LDA gives monoclinic MgHg2S3 [Cc, monoclinic] a theoretical electronic band gap of 0.5 eV. HSE06 predicts that In2GaPBi2 [P3m1] has a theoretical electronic band gap of 0.0 eV. r2SCAN predicts that orthorhombic Ca2PdCuN2 [Pmmm, orthorhombic] has a theoretical electronic band gap of 0.0 eV. PBEsol0 predicts that monoclinic Bi2AsSe2 [C2/m, monoclinic] has a theoretical electronic band gap of 0.9 eV. HSE06 predicts that PdAuAgSn2 [P3m1] has a theoretical electronic band gap of 0.0 eV. SCAN predicts that LuMoN3 [Ama2] has a theoretical electronic band gap of 1.2 eV. HSE06 predicts that orthorhombic Cu2CdSnS2Se2 [Fmm2, orthorhombic] (lattice fixed to that of Cu2CdGeS2Se2) has a theoretical electronic band gap of 1.0 eV. HSE06 gives Sr3PbTe4 [Pmmm] a theoretical electronic band gap of 2.2 eV. HSE06 gives Cu2MnSnSSe3 [Cm] (remark: doubtful) a theoretical electronic band gap of 0.9 eV. GW (G0W0@r2SCAN) gives rhombohedral MgSiO3 [R32, rhombohedral] (P = 4 GPa) a theoretical electronic band gap of 8.6 eV. In the lab, MgSiO3 (enstatite, Pbca) at ambient pressure shows a band gap of 8.8 eV (300 K, normal-incidence specular reflectance). r2SCAN+SOC predicts that orthorhombic Cs4Cu3Ag [Pmm2, orthorhombic] has a theoretical electronic band gap of 0.0 eV. HSE06 predicts that tetragonal Cu2IrZn [P4/mmm, tetragonal] has a theoretical electronic band gap of 0.0 eV.